{"formula": "NiNbAs₂", "sg": "Pnma", "xc": "r²SCAN", "density [g/cc]": 7.70, "energy relative to competing phases [meV atom⁻¹]": 164, "atomisation energy per atom [eV atom⁻¹]": 4.59, "density of states at the Fermi level [per eV per atom]": 0.39}
{"formula": "Fe₂CoGeO₆", "sg": "R3", "xc": "r2SCAN+U", "E_form [eV atom⁻¹]": -1.67}
{"formula": "chromium tetraphosphide", "sg": "C2/c", "xc": "r2SCAN+rVV10", "calculated band gap [eV]": 0.11}
{"formula": "Co4MnSe4", "sg": "R3m", "xc": "r²SCAN", "V/N [Å^3/atom]": 20.1}
{"formula": "Na3Li3Al2F12", "sg": "Ia-3d", "xc": "r2SCAN+rVV10", "E_form [eV atom⁻¹]": -3.50}
{"formula": "CsPb2Br4Cl", "sg": "I4/mcm", "xc": "r2SCAN+rVV10", "density [g/cc]": 5.76, "energy relative to competing phases [meV atom⁻¹]": -4, "atomisation energy per atom [eV atom⁻¹]": 3.20}
{"formula": "potassium sodium hexafluorosilicate", "sg": "Pna2₁", "xc": "r²SCAN", "E_form [eV atom⁻¹]": -3.37}
{"formula": "Th2ICl7", "sg": "C2", "xc": "r2SCAN+rVV10", "calculated band gap [eV]": 2.94}
{"formula": "C14 CeOs2", "sg": "P63/mmc", "xc": "GGA-PBE", "magnetization M [μ_B/atom]": 0.00}
{"formula": "W4MnFeB4", "sg": "P4/mbm", "xc": "r²SCAN", "V/N [Å^3/atom]": 10.6}
{"formula": "AuRbTe", "sg": "Pmma", "xc": "GGA-PBE", "density [g/cc]": 5.45, "atomisation energy per atom [eV atom⁻¹]": 2.77}
{"formula": "PbIn₂Ni₃", "sg": "P6/mmm", "xc": "r²SCAN", "V/N [Å^3/atom]": 17.5}